DFT results

amorphous-phase InGaZnO₄, Ga atom (bonded to 4 O; 3.72 Å from the defect) at an O vacancy holding one H (charge +1; as H on metal; the missing O was bonded to 2 Ga and 2 Zn; nearest metals Zn at 1.7 Å, Ga at 1.7 Å, Ga at 2.3 Å, Zn at 2.6 Å and Zn at 3.6 Å) by r2SCAN meta-GGA (remark: such values missed their lab check; a learned potential made the glass) => C_Q(⁷¹Ga) -23.7 MHz, electric-field-gradient (EFG) asymmetry η 0.78